harmonic transition-state theory on rev-vdW-DF2 predicts that the reaction Ti(NH2)CpCl3* → Ti(HCl)Cp(NH)Cl2* on N/Ti-terminated TiN(100) (remark: this method missed its lab check on barriers; no saddle, and the path may rise further; a reactant or product has no intact minimum) has a log10 of the forward rate constant in s⁻¹ at 200 °C of -9.4, a log10 of the forward rate constant in s⁻¹ at 300 °C of -5.3 and a log10 of the forward rate constant in s⁻¹ at 400 °C of -2.4.

ωB97M-V//ωB97X-D3(BJ) gives BiOCl⁻(g) → BiO(g) + Cl⁻(g) (remark: not checked against measurements) a D(0 K) of 1.42 eV.

LAK on r2SCAN geometries gives an O atom (bonded to 2 In and 1 Ga; 2.68 Å from the defect) at interstitial H (charge -1; as a hydroxyl; nearest metals Ga at 2.4 Å, Ga at 2.5 Å, In at 2.7 Å, In at 2.7 Å and Ga at 2.7 Å) in amorphous In-Ga oxide (In:Ga = 1:1) (remark: such values missed their lab check; a learned potential made the glass; metals trap two of the electrons, and in HSE06 such forms are almost never as stable as charge +1; includes a lasting rearrangement of the glass) a nuclear quadrupole coupling constant C_Q of ¹⁷O of 4.10 MHz.

GGA-PBEsol predicts that sphalerite-structure GaN:Sc (45.8 at.% of cations) (zero stress, one Ga26Sc22N48 special quasirandom structure (SQS)) has a lattice parameter a of 4.658 angstrom.

CCSD(T)//ωB97X-D3(BJ) gives the gas-phase dissociative ionization e⁻ + InMe(NEtMe) → InMe + NEtMe⁺ (rearranged) + 2 e⁻ (remark: not checked against measurements) an Eth (thermochemical, 0 K) of 6.31 eV.

GGA-PBEsol predicts that Be2Nb3 (No. 127) (r2SCAN lattice parameters and atomic positions) has a ballistic-limit conductance per cross-sectional area, current crossing the (001) plane of 0.903 ×10¹⁵ S/m², a ballistic-limit conductance per cross-sectional area, current crossing the (100) plane of 0.741 ×10¹⁵ S/m², a ballistic-limit conductance per cross-sectional area, current crossing the (110) plane of 0.693 ×10¹⁵ S/m², a ballistic-limit conductance per cross-sectional area, current crossing the (101) plane of 0.882 ×10¹⁵ S/m² and a ballistic-limit conductance per cross-sectional area, current crossing the (111) plane of 0.860 ×10¹⁵ S/m².

r2SCAN ΔSCF on HSE06 geometries predicts that an O atom (bonded to 2 Al at 1.69 to 1.73 Å with an angle of 120°; 4.9 Å into the amorphous Al2O3 from the interface at the Ga face (0001) of Al0.25Ga0.75N) in a stack of Al2O3 on (0001) Al0.25Ga0.75N (remark: atoms' shifts narrowly missed their lab check; one small model of the interface; the glass has partly ordered) has an oxygen 1s binding energy minus its average over the interior of the amorphous Al2O3 layer of -1.34 eV.

r2SCAN+rVV10 gives Mg/Si co-substituted AlN in the layered hexagonal phase, kept flat, with cation-site fractions of 4.17% and 4.17%, respectively (zero stress, one Al44Mg2Si2N48 special quasirandom structure (SQS)) an effective coordination number of Al of 4.7, a mean Al bond length of 1.945 angstrom, an effective coordination number of Mg of 4.9, a mean Mg bond length of 2.053 angstrom, an effective coordination number of Si of 4.6 and a mean Si bond length of 1.843 angstrom.

RPBE//rev-vdW-DF2 gives Mo(PhEt)2 adsorbed on Mo(110) precovered with 1.1 PhEt per nm² (1.75 nm² cell, PhEt: ethylbenzene) (remark: the same calculation in rev-vdW-DF2 missed its lab check on clean surfaces) an energy of adsorption (negative = exothermic) of 1.10 eV and a shift in adsorption energy vs. the clean surface (positive if weaker) of 0.89 eV.

GGA-PBEsol predicts that antipolar o-Hf0.5Zr0.5O2 (Pbca) with 6.25% Sc cation substitution compensated by 1.56% vacancies on the O sublattice (in-plane cell vectors of the polar phase's (001) plane scaled by -1% biaxial strain, own orientation of lowest energy, one special quasi-random Hf15Zr15Sc2O63 cell) (remark: not checked against measurements) has an energy referenced to the polar Pca21 film of -15.8 meV per formula unit.

DD-r2SCAN gives In on Si's site next to a vacancy of Si in diamond cubic Si (Fd-3m) (net spin 2 μB at charge -1 and 1 μB at charge -2) (remark: it has rearranged away from the named sites; the spin is unsure; such values missed their lab check) an E(q = -1, Req of q = -2) − E(q = -1, Req of q = -1) of 0.04 eV, a Huang–Rhys factor for lattice relaxation after the charge-state change -2 → -1, evaluated in charge state -1 of 1.7, an effective phonon energy ħΩ in charge state -1, along the -1/-2 configuration coordinate of 25 meV, an E(q = -2, Req of q = -1) − E(q = -2, Req of q = -2) of 0.04 eV, a Huang–Rhys factor for lattice relaxation after the charge-state change -1 → -2, evaluated in charge state -2 of 1.6 and an effective phonon energy ħΩ in charge state -2, along the -1/-2 configuration coordinate of 24 meV.

scalar-relativistic r2SCAN gives an isolated pair of neutral As and Kr atoms (lowest electronic state found, spin-unrestricted) a total spin squared ⟨S²⟩ at an interatomic distance of 3.5 Å of 3.75 and a total spin squared ⟨S²⟩ at an interatomic distance of 3.75 Å of 3.75.